Q: What does DFT (r2SCAN) give for substitutional Mo on the Ta site (MoTa) (site 2 of 2) in Ru₆NbTa₂Ti₃ (P4mm) (1 in 4)?
A: The substitution energy is 1.34 eV.

Task: estimate the DFT (r2SCAN) result for substitutional Ag on the Pd site (AgPd) in PdRh₂ (P3̄m1) (1 in 9).
Answer: substitution energy 0.41 eV

Task: estimate the PET-OMat-S (machine-learned potential) result for substitutional Ca on the La site (CaLa) in ZnLa₂Ge (Fm3̄m) (1 in 16).
Answer: substitution energy 0.20 eV

Q: What does r²SCAN+D3(BJ)-ATM give for S substituting for Sb (site 2 of 3) in Ga5Al2P4Sb3 (Cm) (1 in 9) (remark: doubtful)?
A: The substitution energy is -0.57 eV.

Q: What does r²SCAN+rVV10 give for substitutional Ga on the Ta site (GaTa) in CoTa₂ (I4/mcm) (1 in 16)?
A: The substitution energy is 0.48 eV.

Task: estimate the r²SCAN+rVV10 result for substitutional Cr on the Fe site (CrFe) in cubic perovskite FeSrO₃ (1 in 7) (remark: doubtful: it includes the strain energy of another functional's geometry).
Answer: substitution energy -1.45 eV

Task: estimate the PET-OMAD-S+D3(BJ) (machine-learned potential) result for substitutional Cd on the In site (CdIn) (site 1 of 4) in Ga₄In₄Se₇Te (P1) (1 in 8).
Answer: substitution energy 0.63 eV

Q: What does DFT (PBEsol) give for substitutional Pd on the Pt site (PdPt) in NiPtIr₂La₆ (R3) (1 in 4)?
A: The substitution energy is 0.71 eV.

Task: estimate the r²SCAN+SOC result for substitutional Cd on the Sn site (CdSn) (7-fold site) in Sn₇Co₃ (Im3̄m) (1 in 28) (remark: doubtful: it includes the strain energy of another functional's geometry).
Answer: substitution energy -0.10 eV

Task: estimate the rev-vdW-DF2 result for substitutional Se on the S site (SeS) (site 2 of 3) in W₂NbS₃Te₃ (Cm) (1 in 9) (remark: doubtful: it includes the strain energy of another functional's geometry).
Answer: substitution energy 0.59 eV

Q: What does r²SCAN+SOC give for substitutional C on the Ge site (C_{Ge}) (next to 2 Ge, 2 Ta and 7 V) in V₇Ta₃Ge₆ (P6̄2m) (1 in 12) (remark: doubtful: it includes the strain energy of another functional's geometry)?
A: The substitution energy is 1.66 eV.

Task: estimate the GAM result for Nb substituting for Sn in Cu2ZnSnS4 (Pmn21) (1 in 4) (remark: doubtful: it includes the strain energy of another functional's geometry).
Answer: substitution energy -0.01 eV

Task: estimate the DFT (PBEsol) result for substitutional Ti on the Ta site (TiTa) in Ir₂Ta (Pnma) (1 in 8).
Answer: substitution energy -0.44 eV

Task: estimate the BEEF-vdW result for substitutional Nb on the Zr site (NbZr) in GaCu₂Zr (P6₃/mmc) (1 in 8).
Answer: substitution energy 1.14 eV

Q: What does hybrid DFT (HSE06) give for substitutional Cl on the Se site (ClSe) in SnCdAg₂Se₄ (I4̄2m) (1 in 20) (remark: doubtful)?
A: The substitution energy is 0.28 eV.

Q: What does DFT (PBEsol) give for Bi substituting for S in β-HgS (F-43m) (1 in 16)?
A: The substitution energy is 1.74 eV.

Task: estimate the DFT (PBEsol) result for substitutional As on the Nb site (AsNb) in Cr3Si-type AlNb₃ (1 in 24).
Answer: substitution energy -0.63 eV

Q: What does PET-OMat-S (machine-learned potential) give for I substituting for S (site 1 of 5) in Hf3Ta2S5Se5 (P3m1) (1 in 15) (remark: doubtful: it includes the strain energy of another functional's geometry)?
A: The substitution energy is 0.48 eV.

Q: What does WC give for Sn substituting for Ga in CaPtPdGa2 (I-4m2) (1 in 10) (remark: doubtful: it includes the strain energy of another functional's geometry)?
A: The substitution energy is 0.49 eV.

Task: estimate the DFT (r2SCAN) result for Sn substituting for Ge in Ge2N2O (Cm) (1 in 12).
Answer: substitution energy 1.18 eV

Q: What does HSE06+D3(BJ) give for substitutional P on the Se site (PSe) in TeOSe (P2₁/m) (1 in 8) (remark: doubtful: it includes the strain energy of another functional's geometry)?
A: The substitution energy is 1.63 eV.

Q: What does optB88-vdW give for Cd substituting for In (site 2 of 2) in In2GaP3 (P21) (1 in 8) (remark: doubtful: it includes the strain energy of another functional's geometry)?
A: The substitution energy is 0.89 eV.

Task: estimate the r²SCAN+SOC result for substitutional Pd on the Zn site (PdZn) in orthorhombic ZnCu₂SiS₄ (1 in 4) (remark: doubtful: it includes the strain energy of another functional's geometry).
Answer: substitution energy 2.05 eV

Q: What does PET-OMAD-S (machine-learned potential) give for substitutional Se on the S site (SeS) (next to 1 Cd and 3 Hg) in Hg₃CdMgS₅ (R3m) (1 in 20)?
A: The substitution energy is 0.07 eV.